formula  space group  system  method  remark  result
alpha-quartz SiO2  P3221  F on O's site next to Hf on Si's site, charge +1, C1 symmetry, local vibrational mode: the only one found about its light atoms, mainly a stretch of Si-F, in a phonon gap  r2SCAN  its lab check passed, but had no case like this; further local modes may be missing  ν_harm 933 cm^-1; harmonic LVM frequency ω with one ³⁰Si instead of ²⁸Si at a distance of 1.58 Å from the defect F atom 919 cm^-1
(110)-oriented silicon with hydrogen surface termination outside the reaction site  -  band of the bend of SiH bonded to three Si (the lower in wavenumber of 2 such; 2 modes per cell) at the reacting site after the step Si2H6(g) → SiH3* + SiH3* (at two bonded surface atoms (bare Ge and bare Ge)), cell covering 1.3 square nanometres  r²SCAN+rVV10  the product may have lower forms  intensity-weighted harmonic frequency ΣI_iω_i/ΣI_i 615 cm^-1; harmonic frequency ω of the deuterated analog (D for H) 463 cm^-1